Simulation summary

NiRu3Si8 in Pm-3m by r²SCAN (remark: doubtful: it includes the strain energy of another functional's geometry) => formation energy -0.30 eV per atom
Si2CGe in P3m1, (11-20) surface, 6.8 Å film by GGA-PBEsol => mean distance to the nearest neighbour 2.052 Å, distance between the film's outermost nuclei 6.970 Å, shortest distance between two atoms 1.795 Å
Ga-I, neutral single vacancy, 32-atom cell, μ_i = μ_i(pure element) by SevenNet-0 (machine-learned potential) (remark: doubtful: it relaxed to a cell whose proportions differ from the given one's by over 8%) => formation energy 0.35 eV
Al2InGa2P3As2 in Cm, (010) surface, 8.0 Å film by HSE06@PBE => ionization energy 5.75 eV
ZrSn3S8 in No. 10, free-standing 2D crystal, 1L nanosheet by r2SCAN+D3(BJ) => mean distance to the nearest neighbour 2.563 Å, height between the outermost atoms 2.987 Å, lattice constant a 3.662 Å, lattice constant b 12.73 Å
defect chalcopyrite CdAl2Te4 in No. 82 by RPBE+D3 => formation energy -0.47 eV per atom
GaCo, (110) film, about 12 Å thick, with Ti for the outermost Ga by GGA-PBE => density of states within about 0.2 eV of the Fermi level 0.831 states/eV per atom
HfSSe in No. 156 by PET-MAD-S 1.6+D3(BJ) (machine-learned potential) => volume 23.6 Å³ per atom